Calculated properties

Crystal & Case & Theory & Mean bond length at H sites [Å] \\
\hline
tetragonal P42/nmc Hf$_{0.5}$Zr$_{0.5}$O$_{2}$ co-doped with Y on 3.12% of cation sites and H on 1.56% of anion sites & fully relaxed Zr$_{16}$Hf$_{15}$YO$_{63}$H supercell, one special quasi-random structure & r²SCAN+rVV10 & 2.152 \\